First-principles data

Calculations on P42/nmc ZrO2(001) on Pnma NiSi(001) with r2SCAN+rVV10 (remark: this method missed its lab check) yield a bulk static εr of the film material along the surface normal of 18.1 and a bulk electronic dielectric constant of the film material normal to the interface of 4.73.
Calculations on Pbam PbZrO₃(001) (distorted by relaxation)/Pm3̄m FeCo(110) with r2SCAN+rVV10 (remark: this method missed its lab check) yield a bulk static εr of the film material along the surface normal of 89.1 and a bulk electronic dielectric constant of the film material normal to the interface of 5.72.